First-principles data

| Formula | Symmetry | Case | Theory | Remark | Work function φ [eV] |
|---|---|---|---|---|---|
| La2Y3(11-20) slab | R-3m, No. 166 | 3.6-Å-thick slab | HSE12 | doubtful: the cells may differ in a second way, such as a distortion that only some of them made, so their differences needn't come from the stated change | 2.65 |
| TaNb4Ge3(101) slab | I4/mcm, No. 140 | 9.1-Å-thick slab | BEEF-vdW | - | 4.30 |